Calculated properties

When orthorhombic Zr4GaN2 [#63] is calculated with DFT-r2SCAN, the imaginary part of the dielectric constant due to interband transitions at 3 eV is 12 and the imaginary part of the dielectric constant due to interband transitions at 5 eV is 7.6.
When La2Rh3ZnSi4 [P-4m2] is calculated with DFT-r2SCAN, the imaginary part of the dielectric constant due to interband transitions at 3 eV is 9.7 and the imaginary part of the dielectric constant due to interband transitions at 5 eV is 8.5.
When cubic Ce2Rh6H [#225] is calculated with DFT-r2SCAN, the imaginary part of the dielectric constant due to interband transitions at 0.5 eV is 21, the imaginary part of the dielectric constant due to interband transitions at 0.75 eV is 39, the imaginary part of the dielectric constant due to interband transitions at 1 eV is 36, the imaginary part of the dielectric constant due to interband transitions at 1.25 eV is 33, the imaginary part of the dielectric constant due to interband transitions at 1.5 eV is 41 and the imaginary part of the dielectric constant due to interband transitions at 2 eV is 16.
We ran r2SCAN+rVV10 on tetragonal K8CaTe6 [#121] and found that its imaginary part of the dielectric constant due to interband transitions at 3 eV is 0.09 and its imaginary part of the dielectric constant due to interband transitions at 5 eV is 6.4.